Calculated properties

formula, case, functional, remark, result
reaction Rh(MeCp)(chd)(g) + 33/2 O3(g) → Rh(s) + C6H6(g) + 6 CO2(g) + 33/2 O2(g) + 9/2 H2O(g), "chd: 1,3-cyclohexadiene", RPBE//rev-vdW-DF2, "this method missed its lab check, putting depositions too far uphill", "reaction energy (electronic) -58.85 eV; ΔG_rxn (200 °C, each gas at 1 bar) -65.87 eV; ΔG_rxn (300 °C, each gas at 1 bar) -67.39 eV; ΔG_rxn (400 °C, each gas at 1 bar) -68.87 eV"
cleavage of SiH3CH3* into SiH2CH3* + H* on a TaSi2(10-12) slab terminated by Si and pre-covered by 7.9 CH3O per nm², 1.53 nm² surface supercell, RPBE//rev-vdW-DF2, "the surface itself rearranges; the layer rearranges into a higher form than its reference, and a lower one may exist; an adsorbed state may be short-lived; the layer rearranges into a lower form than its reference; the layer has a lower arrangement that the search missed; counts from the reactant's rearranged layer; the top may be too high, as its layer is in a higher form than the reactant's; the search may have missed a lower arrangement of the layer; may include a further rebuilding of the surface; the barrier may be far too high, as the top wasn't joined to the reactant; no saddle, as the path falls straight to the products", height of the proposed path's energy maximum above the individually adsorbed products 0.61 eV
"BF3 adsorbed on GaN(0001), with OH on three in four of the top Ga atoms and H2O on the rest", "coverage 0.95 per nm², intact", r2SCAN+rVV10, "not checked against measurements; the slab has an unscreened polarization field; the surface is metastable, as it has a lower form", "E_slab+ads − E_slab − E_ads,free -1.48 eV"
the reaction CH3CH2CH2C* → CH3CH2CHC* + H* on Al/Cu-terminated η2-CuAl(001) (axes b < c < a), -, harmonic transition-state theory on r2SCAN+rVV10//rev-vdW-DF2, the same calculation in rev-vdW-DF2 missed its lab check on barriers, "log10 of the rate constant of the forward reaction in s⁻¹ at 200 °C 2.3; log10 of the rate constant of the forward reaction in s⁻¹ at 300 °C 4.2; log10 of the rate constant of the forward reaction in s⁻¹ at 400 °C 5.5; log₁₀(k_−1/s⁻¹), reverse step, per site with θ = 1 for each reacting adsorbate, T = 300 °C 7.9"
the gas-phase dissociation GeF(hmds)⁻ → GeF⁻ + hmds, hmds: bis(trimethylsilyl)amido, ωB97M-V//ωB97X-D3(BJ), not checked against measurements, energy change on dissociation at 0 K 3.78 eV
rutile GeO2, C(O) defect, HSE06, the host's gap may be too narrow, (4+/2+) CTL above the VBM 1.86 eV; (4+/2+) CTL below the CBM 1.91 eV; (2+/0) CTL above the VBM 1.92 eV; (2+/0) CTL below the CBM 1.86 eV
dissociation of adsorbed SiH3Cl into adsorbed SiH2Cl and H on the Si-terminated C54-TiSi2(111) surface precovered with 3.7 N(CH3)2/nm², 1.36 nm² surface supercell, rev-vdW-DF2, "this method missed its lab check on clean surfaces' barriers; an adsorbed state may be short-lived; it may split as it lands; no saddle, as the path falls straight to the products", "activation energy along the proposed path, from the adsorbed reactant 0.10 eV"
"amorphous mixed oxide of indium, gallium and zinc in the atomic proportions 4:1:1", hydroxyl's O at interstitial H (charge -1; with two electrons trapped on metals), HSE06 on r2SCAN geometries, such values missed their lab check; a learned potential made the glass; some sites may ionize in a larger cell; some sites aren't minima in HSE06; most sites include a lasting rearrangement of the glass; most sites are probably less stable than at charge +1, "absolute value of C_Q(¹⁷O), averaged over 30 sites 5.51 MHz; smallest absolute ¹⁷O quadrupole coupling constant C_Q among 30 sites 2.78 MHz; maximum magnitude of the ¹⁷O quadrupolar coupling constant C_Q over 30 sites 7.40 MHz; 1σ width of the distribution of oxygen-17 quadrupolar coupling (C_Q) magnitudes over 30 sites 1.18 MHz; ¹⁷O NQCC magnitude abs(C_Q), averaged over the 7 sites where it is bonded to 2 In 5.35 MHz; ¹⁷O C_Q magnitude (mean of the 7 sites with 2 In and 1 Zn neighbors) 5.16 MHz"